Calculated properties

When the dissociation of adsorbed HCHO into adsorbed CH2 and O on the Hf/N-terminated HfN(100) surface is calculated with optB88-vdW//rev-vdW-DF2 (remark: not checked against measurements), the reaction energy with each species adsorbed separately is -0.20 eV. We ran rev-vdW-DF2 on the reaction Si2H6* + Cl* → SiH3SiH2* + HCl* on Co/Si-terminated CoSi(100) precovered with 8.5 Cl per nm² (1.17 nm² surface supercell) (remark: not checked against measurements; the surface itself rearranges; it may split as it lands; the layer rearranges into a higher form than its reference, and a lower one may exist) and found that its reaction energy with each species adsorbed separately is 0.19 eV. When the reaction cyclo[CH2CH2CH2CHCHCH]* → chd* + H* on Mo/Si-terminated tetragonal MoSi2(110) (chd: 1,3-cyclohexadiene) is calculated with optB88-vdW//rev-vdW-DF2 (remark: not checked against measurements), the reaction energy with each species adsorbed separately is -0.08 eV. When the etch step (*N)2(*NH)SiF + HF(g) + H2O(g) → (*N)2SiF2···*NH2 + H2O(g) (HF adding across the Si-N back bond (to *NH), with H2O as the proton's relay) on F/NH-terminated a-Si3N4 (4.3 F/nm², 4.3 NH/nm²) (reacting Si (pre-reaction bonds Si–F 1.59, Si–N 1.69/1.80/1.84 Å), 1.16 nm² slab cell) is calculated with r2SCAN+rVV10 (remark: not checked against measurements; its edge-sharing tetrahedra may be unusually reactive; one patch of a glass that a learned potential made; one site of one small amorphous model; other bonds change too; the surface is metastable, as it has a lower form), the ΔE_rxn with reactants and products at infinite separation is -2.92 eV. We ran rev-vdW-DF2 on the elementary step HCHO* → CH2* + O* over Mo(110) in the presence of 1.7 adsorbed PhEt molecules per nm² (1.75 nm² cell, PhEt: ethylbenzene) (remark: not checked against measurements; the search may have missed a lower arrangement of the layer) and found that its reaction energy with each species adsorbed separately is -1.61 eV. We ran RPBE//rev-vdW-DF2 on the reaction SiClN(CH3)2* → N(CH3)2* + SiCl* on Si/Ti-terminated Ti5Si3(0001) (remark: not checked against measurements; the program warned about an electronic state) and found that its reaction energy with each species adsorbed separately is 0.49 eV. When the etch step (*Si)2(*SiH)GeH → the surface without it + GeH2(g) (GeH2 leaving, with its neighbour's H) on H-terminated Si0.5Ge0.5(100)-(2×1) with one H per dimer atom (at the Ge that starts bonded to H at 1.54, Si at 2.40, Si at 2.41 and Si at 2.44 Å, whose 2.41 Å bond breaks, whose 2.40 Å bond breaks, whose 2.44 Å bond breaks, 1.22 nm² cell) is calculated with RPBE//r2SCAN+rVV10 (remark: not checked against measurements; one random arrangement of the alloy), the reaction energy (to the separated products, at the best site found) is 5.05 eV. We ran rev-vdW-DF2 on the reaction Ni(tmeda)Cl* + Al(C2H5)3Cl* → Ni(tmeda)(C2H5)Cl* + Al(C2H5)2Cl* on Al-terminated NiAl(100) (tmeda: tetramethylethylenediamine) (remark: this method puts whole depositions too far uphill; a bond is so stretched that an adsorbate may be little more than its pieces; a pose with a barely broken bond is lower) and found that its reaction energy with each species adsorbed separately is 1.70 eV. We ran rev-vdW-DF2 on CH2NH* → CH2N* + H* on the Al-terminated Ni2Al3(10-11) surface (remark: not checked against measurements) and found that its reaction energy with each species adsorbed separately is -0.05 eV. We ran r2SCAN+rVV10 on the ligand transfer F* + AlCl2(CH3) → Cl* + AlFCl(CH3), which hands Cl to a top Hf atom (originally bonded to 5 F and 3 O) on fluorinated monoclinic HfO2(-111), with 18.3 F per nm² (1.31 nm² cell) (remark: not checked against measurements; other bonds change too; the starting site has a lower form; the surface is metastable, as it has a lower form) and found that its ΔE (separated reactants → separated products) is 0.49 eV, its reaction energy before product desorption, relative to the separated reactants is 0.00 eV and its desorption energy (E_des) of the gas-phase product is 0.49 eV. We ran HSE06-D3(BJ)//r2SCAN+rVV10 on the reaction CH3* + H* → CH4(g) (recombinative desorption) at two neighbouring top atoms (N-CH3 and N-H) on otherwise H-terminated InN(000-1) (H-covered to 0.75 monolayer, 1.30 nm² periodic surface cell) (remark: not checked against measurements) and found that its reaction energy with products at infinite separation is 3.85 eV. We ran RPBE//r2SCAN+rVV10 on the ligand transfer F* + Al(CH3)3 → CH3* + AlF(CH3)2, which hands CH3 to a top Al atom (originally bonded to 2 O and 2 F; already with 1 CH3 in place of as many F) on fluorinated α-Al2O3(0001), with 10.2 F per nm² (1.37 nm² cell) (remark: not checked against measurements; the ligand ends on another atom; the starting surface has a lower form) and found that its energy change from the most tightly bound state found to the separated products is 0.94 eV.